DFT results

Q: What does DFT (PBE) give for a two-dimensional (2D) nanosheet of InSbSeTe2 (remark: doubtful)?
A: The ionization energy is 5.38 eV.